According to r2SCAN ΔSCF on r2SCAN+rVV10 geometries, a C atom (in C2H8NSi; bonded to 3 H and N; one of 2 alike) of the adsorbed product of the step O-SiH(NMe2)2* → O-SiH2(NMe2)* + MeN=CH2 (earlier: SiH(NMe2)3 binds at O-H and loses NMe2 as HNMe2) on SiO2(101) (α-cristobalite, single SiOH: 4.9 nm⁻²) (adsorbate coverage of 0.61 per nm²) (remark: its lab check passed, but had no case like this; the product may have lower forms) has a core-level C 1s binding energy (from the vacuum level of the adsorbate-free surface, calibrated to one measured line) of 291.39 eV.
At the HSE06 ΔSCF on r2SCAN+rVV10 geometries level, a C atom (in C9H17HfN2; bonded to H, 2 C and Hf; one of 5 alike) of the adsorbed product of the step N-H* + HfCp(NMe2)3 → N-Hf(C5H5)(NMe2)2* + HNMe2 on β-Si3N4(0001) with 6.0 NH2 and 6.0 NH per nm² (coverage 0.67 per nm²) (remark: its lab check passed, but had no case like this; the product may have lower forms) shows a core-level C 1s binding energy (from the vacuum level of the adsorbate-free surface, calibrated to one measured line) of 289.08 eV.